Crystal; Space group; System; Method; Volume [Å³ per atom]
AgCu3Au3In; P-6m2; at 6 GPa; DFT-PBEsol; 14.9